Simulation summary

[r2SCAN+rVV10] Ti(NEtMe)4 adsorbed on bare C54-TiSi2(001), coverage 0.64 per nm², intact (remark: partly dissociated, with a bond stretched by over 18%; the thin slab distorts; the surface is metastable, as it has a lower form; at best metastable, as a reacted form is lower in r2SCAN+rVV10; a bond of the surface opens): shortest Ti-Si bond length between adsorbate and surface = 2.72 Å, shortest C-Ti bond length between adsorbate and surface = 2.68 Å, shortest H-Ti bond length between adsorbate and surface = 2.06 Å, shortest N-Ti bond length between adsorbate and surface = 2.10 Å, largest change in Ti-N bond length on adsorption = 0.369 Å, largest change in C-H bond length on adsorption = 0.030 Å